First-principles data

short-circuited W(110)/Pca2_1-Hf0.5Zr0.5O2(001)/W(110) heterostructure, 8 cation planes thick, ordered alloy, bcc W strained to fit the film, abrupt single-domain model, polarization counted from cubic fluorite, polarized from bottom to top, with one added H atom in the top electrode, one per 79 Å², neutral cell by RPBE on r2SCAN+rVV10 geometries (remark: not checked against measurements) → formation energy of the added H (relative to H2 at 0 K, uncorrected) 0.71 eV
reaction Al(CH3CH(CH2)CH3)2(CH3)* → Al(CH3CH(CH2)CH3)2* + CH3* on Al-terminated D023-ZrAl3(110) by harmonic transition-state theory on RPBE//rev-vdW-DF2 → log10 of the forward rate constant in s⁻¹ (200 °C) 13.0, log10 of the forward rate constant in s⁻¹ (300 °C) 13.0, log10 of the forward rate constant in s⁻¹ (400 °C) 12.9, log10 of the backward rate constant in s⁻¹ (300 °C, per site at unit coverages) 9.6, log10 of the reaction probability per collision from the gas (300 °C) -7.4
adsorbate-free Ir(111), band of the antisymmetric Ru-C stretch of CH bonded to two C and Ru (mixed with the skeletal bend at CH bonded to two C and Ru; the higher in wavenumber of 2 such; 3 modes per cell) at the reacting site after the step Ru(EtCp)2 → C14H17Ru* + H* (Ru(EtCp)2 dissociates at a C-H bond of an ethyl's CH3), simulation cell of 1.0 nm² by r2SCAN+rVV10 (remark: the product may have lower forms) → mean length of the stretching bonds 2.181 Å, Cartesian force constant between the bond's two atoms (along the bond) 6.3 eV/Å², share of the named motion in the band 40 %
SnF4(001) slab, ligand transfer F* + Ga(CH3)3 → CH3* + GaF(CH3)2, which hands CH3 to a top Sn atom (originally bonded to 6 F), cell area 1.65 nm² by r2SCAN+rVV10 (remark: this method missed its lab check on barriers; a more strongly bound state lies off this path) → overall barrier (largest rise from any state to a later one, desorption included) 1.09 eV
zircon-type ZrSiO4, Al_Si, μ_tot(q = 0) = 1 μB, μ_tot(q = -1) = 0 μB by HISS (remark: the same atoms are lower as another defect; this method missed its lab check) → transition level above valence band (0/-1) 1.22 eV, transition level below conduction band (0/-1) 6.19 eV
diamond cubic silicon (No. 227), (Se_Si + Au_Si) complex, charge +2, spin 1/2, about Cs symmetry, nucleus: Se with 3 Si at 2.43 Å and 1 Au at 2.71 Å, part of the defect, 4.18 Å from the atom with the most spin by HSE06 hybrid DFT (remark: the isotropic part lacks core polarization; in a test radical the isotropic part was over 25% off the all-electron value) → isotropic ⁷⁷Se hyperfine coupling a -16.7 MHz, axial ⁷⁷Se hyperfine coupling b (A∥ = a + 2b) 3.19 MHz
isolated Si atom on a single WS2 layer by HSE06//r2SCAN+rVV10 (remark: the same calculation in r2SCAN+rVV10 missed its lab check on barriers; assumes that the spin changes freely along the path) → hopping diffusion barrier in the easiest direction 0.414 eV
adsorbate-free Au(111), Cl atom (bonded to 3 Au of the surface) of the adsorbed product of the step MoCl5 → MoCl4* + Cl*, areal coverage of 0.86 per square nanometer by PBEsol ΔSCF on r2SCAN+rVV10 geometries (remark: not checked against measurements; the real surface's full reconstruction is left out; the product may have lower forms) → core-level Cl 2p3/2 binding-energy shift (relative to Cl bonded to H in gaseous HCl, after adding the adsorbate-free surface's work function) -4.57 eV